First-principles data

PET-MAD-S 1.6 (machine-learned potential) predicts that GaAl3N4 (C2/m) (-1.5% biaxial strain in the (001) plane) has a volume of 8.4 Å3/atom.